First-principles data

Ir(Me-amd)(CO)2 adsorbed on Ir(111) precovered with 6.2 CN per nm², 1.61 nm² cell, Me-amd: N,N'-dimethylacetamidinate by rev-vdW-DF2 (remark: this method missed its lab check on clean surfaces; the layer rearranges into a higher form than its reference, and a lower one may exist; the search may have missed a lower arrangement of the layer; it binds differently on the clean surface) -> E_ads − E_ads(clean surface), positive if weaker -0.34 eV
gas-phase reaction of ZrCl4 with (CH3)3CNH2 to form Zr((CH3)3CNH)Cl3 by proton transfer and HCl elimination by transition-state theory with Eckart tunneling on PBE0-D3(BJ)//ωB97X-D3(BJ) (remark: the same calculation in ωB97M-V missed its lab check on rates) -> log10 k at 100 °C (high-pressure limit, k in cm³ molecule⁻¹ s⁻¹) -21.6, log10 k at 200 °C (high-pressure limit, k in cm³ molecule⁻¹ s⁻¹) -20.0, log10 k at 300 °C (high-pressure limit, k in cm³ molecule⁻¹ s⁻¹) -18.9, log10 k at 400 °C (high-pressure limit, k in cm³ molecule⁻¹ s⁻¹) -18.1